First-principles data

compound, space group, case, theory, remark, binding energy of one added H atom [eV], volume that one added H atom takes up [Å³], change of the cell's net moment with one H atom added [μB]
Ta3BeB5, R32, interstitial H, r2SCAN, -, -2.03, 2.6, 0.00
PaAl4, I4/mmm, interstitial H, r2SCAN, -, 0.02, 2.7, 0.00
NbPS, Immm, interstitial H, r2SCAN, -, -1.32, 4.3, 0.00
CaPd6Bi intermetallic, No. 123, H_i, r2SCAN, -, 0.59, 3.0, 0.00
LaNi4In, F-43m, interstitial H, r2SCAN, -, 0.44, 4.6, 0.00
ThCr2Si2-type SmIr2Si2, -, H_i, PBEsol, 4f moments left out, -0.39, 1.9, 0.00
neodymium rhodium silicide (NdRhSi3), No. 107, H_i, r2SCAN, 4f moments left out, -0.60, 4.4, 0.00
ZrV2Ga4 intermetallic, No. 139, H_i, r2SCAN, -, -0.45, 2.6, 0.00
ZrAl3-type Pd3Tl, No. 139, H_i, r2SCAN, -, 0.29, 2.2, 0.00
BaAcAl6 intermetallic, No. 129, H_i, r2SCAN, -, 0.72, -1.8, -1.42
YRe2SiC, No. 63, H_i, r2SCAN, -, -0.61, 3.4, 0.00
CaCu2 intermetallic, No. 74, H_i, r2SCAN, -, 0.19, 3.1, 0.00